[r²SCAN] hexagonal YRh₄Cd (space group P6₃mc): magnetization M = 0.0 μ_B/atom
[Boltzmann equation in r2SCAN] CuGaGeTe4 (space group I-4), temperature: 300: r2SCAN BTE lattice thermal conductivity at 300 K, averaged over x, y and z = 4.81 W/mK, lowest principal lattice thermal conductivity at 300 K from the phonon Boltzmann equation with r2SCAN force constants = 4.38 W/mK, r2SCAN Boltzmann-transport lattice thermal conductivity anisotropy (highest/lowest direction) at 300 K = 1.30, mean phonon Γ/ω at 300 K (r2SCAN BTE) = 1.23 %, off-diagonal fraction κ_OD/κ_L at 300 K (BTE, r2SCAN) = 0.85 %
[r²SCAN] monoclinic RbBiO₂(0 1 0) surface (space group C2/c): VBM depth below vacuum = 3.8 eV
[r²SCAN] hexagonal LiLuMo₃O₈ (space group P6₃mc): bulk modulus K = 159 GPa